First-principles data

Calculations on Mn substituting for Cu at the Σ5 (310)[001] symmetric tilt grain boundary in θ-CuAl2 (substituting for Cu on the boundary plane, one solute atom per 0.91 nm²) with DFT-r2SCAN (remark: not checked against measurements) yield an impurity segregation energy with respect to a substitutional lattice site in bulk CuAl<sub>2</sub> (negative if bound) of 0.10 eV.